DFT results

low-density non-crystalline InGaZnO4 (mass density 4.75 g/cm³), In atom (neighbours O at 2.03, 2.04, 2.11 and 2.12 Å; nearest metal Ga at 3.39 Å; 3.14 Å from the defect) at interstitial H (charge 0; as H on metal; nearest metals Zn at 1.8 Å, Zn at 1.8 Å, In at 2.7 Å, Ga at 2.9 Å and In at 3.1 Å) by HSE06 on r²SCAN geometries (remark: a learned potential made the glass; the structure isn't a minimum in HSE06; this form is never the stable one in HSE06) → local s spin magnetization inside the PAW sphere -0.002 electrons, n_p↑ − n_p↓ within the atomic PAW sphere -0.003 electrons, d spin density integrated over the atom's PAW sphere 0.001 electrons
amorphous indium gallium zinc oxide with an atomic ratio of In:Ga:Zn = 1:3:2, O atom (neighbours Ga at 1.83 Å (which has 5 O), Ga at 1.83 Å (3 O), Zn at 1.90 Å (4 O); 2.94 Å from the defect) at an O vacancy (charge +1; the missing O was bonded to 3 Ga; nearest metals Ga at 1.7 Å, Ga at 1.8 Å, Ga at 1.9 Å, Zn at 3.5 Å and Zn at 3.5 Å) by HSE06 on r²SCAN geometries (remark: a learned potential made the glass; this form is never the stable one in HSE06) → local s spin magnetization inside the PAW sphere 0.006 electrons, n_p↑ − n_p↓ within the atomic PAW sphere 0.047 electrons
amorphous indium gallium zinc oxide with an atomic ratio of In:Ga:Zn = 1:2:1, In atom (neighbours O at 2.05, 2.13, 2.16, 2.26 and 2.37 Å; nearest metal Ga at 2.79 Å; 2.13 Å from the defect) at an O vacancy (charge +1; the missing O was bonded to 1 In, 1 Ga and 1 Zn; nearest metals Ga at 1.9 Å, In at 2.1 Å, Zn at 2.1 Å, Zn at 3.4 Å and Ga at 3.5 Å) by HSE06 on r²SCAN geometries (remark: a learned potential made the glass; this form is never the stable one in HSE06) → local s spin magnetization inside the PAW sphere 0.047 electrons, n_p↑ − n_p↓ within the atomic PAW sphere 0.039 electrons, d spin density integrated over the atom's PAW sphere 0.008 electrons
amorphous Ga2O3, Ga atom (neighbours O at 1.88, 1.89, 1.90, 2.01 and 2.09 Å; nearest metal Ga at 2.80 Å; 4.26 Å from the defect) at an O vacancy (charge +1; the missing O was bonded to 2 Ga; nearest metals Ga at 1.8 Å, Ga at 1.9 Å, Ga at 2.6 Å, Ga at 3.6 Å and Ga at 3.6 Å) by HSE06 on r²SCAN geometries (remark: a learned potential made the glass; the structure isn't a minimum in HSE06; this form is never the stable one in HSE06) → local s spin magnetization inside the PAW sphere 0.001 electrons, n_p↑ − n_p↓ within the atomic PAW sphere 0.002 electrons, d spin density integrated over the atom's PAW sphere 0.000 electrons